PBEsol gives Pt<sub>3</sub>Pb<sub>3</sub>Se<sub>5</sub>Te (P3m1, trigonal) a near-Fermi-level density of states (DOS, window half-width ≈ 0.4 eV) of 0.460 states/eV per atom.